We ran optB88-vdW//r2SCAN+rVV10 on the reaction O-H* + Y(MeCp)3 → O-Y(MeCp)2* + MeCpH (Y(MeCp)3 = tris(methylcyclopentadienyl)yttrium) at a full inhibitor layer of aniline (bound by aniline + OH* → C6H6N* + H2O; 4.2 per nm²), less one molecule per cell, on amorphous HfO2 with 6.7 OH/nm² (1.19 nm² surface unit cell) (remark: not checked against measurements; a surface atom is drawn up, over an unknown barrier; an unconfirmed saddle; one patch of a glass that a learned potential made) and found that its ΔE‡ relative to the separated reactants is 1.03 eV, its activation barrier relative to the adsorbed state is 2.26 eV and its shift of the transition-state energy by the inhibitor, inhibited less uninhibited surface, each at its best site is 2.17 eV.
We ran rev-vdW-DF2//r2SCAN+rVV10 on the reaction Ru(EtCp)2 → C14H17Ru* + H* (by C-H scission; Ru(EtCp)2 = bis(ethylcyclopentadienyl)ruthenium) at a full inhibitor layer of (dimethylamino)dimethyl(3,3,3-trifluoropropyl)silane (bound by SiMe2(C2H4CF3)(NMe2) → SiC7H15NF3* + ½ H2; 1.9 per nm²), less one molecule per cell, on bare Ru(0001) surface (1.57 nm² surface unit cell) (remark: not checked against measurements; an unconfirmed saddle) and found that its ΔE‡ relative to the separated reactants is -0.80 eV, its activation barrier relative to the adsorbed state is 0.57 eV and its shift of the transition-state energy by the inhibitor, inhibited less uninhibited surface, each at its best site is 1.04 eV.
When the reaction RuO4 → RuO3* + O* at a full inhibitor layer of butyltrihydroxysilane (bound by Si(nBu)(OH)3 → SiC4H11O3* + ½ H2; 5.4 per nm²), less one molecule per cell, on bare Cu(111) surface (1.48 nm² surface unit cell) is calculated with r2SCAN+rVV10 (remark: not checked against measurements; the inhibitors move aside, over an unknown barrier; the reference layer relaxed to a lower form; the top may be a constrained point on the way into the layer), the ΔE‡ relative to the separated reactants is -0.63 eV and the shift of the transition-state energy by the inhibitor, inhibited less uninhibited surface, each at its best site is 2.18 eV.
We ran optB88-vdW//r2SCAN+rVV10 on the reaction [C4H9S]* + MoCp2H2 → H* + [C4H9S]MoH(C5H5)2 (MoCp2H2 = bis(cyclopentadienyl)dihydridomolybdenum) at a full inhibitor layer of butanethiol (bound by BuSH → C4H9S* + ½ H2; 6.1 per nm²), less one molecule per cell, on bare W(110) surface (1.48 nm² surface unit cell) (remark: not checked against measurements; from a constrained structure, not a true saddle; the reference layer relaxed to a lower form; the top may be a constrained point on the way into the layer) and found that its ΔE‡ relative to the separated reactants is 2.79 eV and its activation barrier relative to the adsorbed state is 3.52 eV.